Calculated properties

## NaAlS₂ [C2/c, no. 15]
PBEsol results
ΔH_f: -1.20 eV per atom

## RuAsSe [P2₁/c, no. 14]
SCAN results
remark: doubtful: it includes the strain energy of another functional's geometry
ΔH_f: -0.46 eV per atom

## GaAl₃N₃As [Amm2, no. 38]
PBEsol results
ΔH_f: -0.74 eV per atom

## Au₄In₇Pd [P4̄3m, no. 215]
AM05 results
ΔH_f: -0.19 eV per atom

## Sc₃Ir₃Rh₃AlGa₂ [Imm2, no. 44]
HSE06 results
ΔH_f: -1.18 eV per atom

## GaB₄P₄Sb [Imm2, no. 44]
PBEsol results
ΔH_f: -0.10 eV per atom

## VTiSi [P4/nmm, no. 129]
PBEsol results
ΔH_f: -0.44 eV per atom

## RuPdSi₂ [Fm3̄m, no. 225]
HSE06 results
ΔH_f: -0.34 eV per atom

## Cs₂TiBr₄Cl₂ [I4/mmm, no. 139]
PET-OMAD-S+D3(BJ) (machine-learned potential) results
ΔH_f: -1.88 eV per atom

## Pb₂Sn₂HgTe₅ [Cm, no. 8]
r2SCAN results
ΔH_f: -0.33 eV per atom

## ordered Cd₀.₂₅Zn₀.₇₅S₀.₅Te₀.₅ [Pm, no. 6]
PET-MAD-S 1.6 (machine-learned potential) results
ΔH_f: -0.73 eV per atom

## BeCd₂ZnSe₄ [R3m, no. 160]
PBEsol results
ΔH_f: -0.57 eV per atom

## CaCuGe [P4/nmm, no. 129]
r2SCAN results
ΔH_f: -0.49 eV per atom

## CaCo2SiSb [I4mm]
LDA results
remark: doubtful: it includes the strain energy of another functional's geometry
ΔH_f: -0.57 eV per atom

## Rb4AuBr2Cl [P2/m]
PET-OMAD-S (machine-learned potential) results
ΔH_f: -1.41 eV per atom

## TiCuAl [Imma, no. 74]
PBEsol results
ΔH_f: -0.33 eV per atom

## In2Ga3P3As2 [R3m]
PBEsol results
ΔH_f: -0.26 eV per atom

## ordered Mg₀.₃₇₅Hg₀.₁₂₅Zn₀.₅Se [P3m1, no. 156]
PET-MAD-S 1.6 (machine-learned potential) results
ΔH_f: -0.99 eV per atom

## Ba₅SrSSe₃Te₂ [Cm, no. 8]
PBEsol results
ΔH_f: -1.97 eV per atom

## SnGeSiO₆ [P312, no. 149]
optB88-vdW results
ΔH_f: -2.19 eV per atom

## In₂GaAs₃ [Cmc2₁, no. 36]
r2SCAN results
ΔH_f: -0.39 eV per atom

## Hf₂W [I4/mmm, no. 139]
rMS-RPBEl results
ΔH_f: 0.12 eV per atom

## ScVN₂ [R3̄m, no. 166]
LAK results
remark: doubtful: it includes the strain energy of another functional's geometry
ΔH_f: -1.57 eV per atom

## NaCaCoH₆ [F4̄3m, no. 216]
PET-OMat-S+D3(BJ) (machine-learned potential) results
ΔH_f: -0.47 eV per atom

## Al₈NP₇ [P4̄m2, no. 115]
r²SCAN+D4 results
ΔH_f: -0.76 eV per atom

## RbLiHgTe [F4̄3m, no. 216]
PET-OMat-S (machine-learned potential) results
ΔH_f: -0.58 eV per atom

## Ga2PAs [Cm]
r²SCAN+rVV10 results
ΔH_f: -0.46 eV per atom

## K2CdSiTe4 [I-42m]
r²SCAN+D4 results
remark: doubtful: it includes the strain energy of another functional's geometry
ΔH_f: -0.74 eV per atom

## Ga2Al2B3Sb7 [I-4m2]
r²SCAN+D3(BJ)-ATM results
ΔH_f: 0.17 eV per atom

## Ta₂MoPd [P4/mmm, no. 123]
vdW-DF2 results
ΔH_f: -0.17 eV per atom

## ordered LiAl₀.₅In₀.₅Se₀.₅S₁.₅ [P1, no. 1]
PBEsol results
ΔH_f: -1.08 eV per atom

## SrAgI₂Br [C2, no. 5]
SevenNet-0+D3(BJ) (machine-learned potential) results
ΔH_f: -1.45 eV per atom